Crystal; Symmetry; Functional; Electronic density of states near the Fermi level (within about 0.2 eV) [states/eV per atom]
tetragonal Sc3ZrPt2; P4/mmm, no. 123; WC; 0.868